InGaSc6N8 (Fmm2) by PBE → mean distance from In to its 5 nearest neighbours 2.260 Å
Ga3Al2InSb6 (Cm, #8) by r2SCAN → mean distance from In to its 5 nearest neighbours 3.059 Å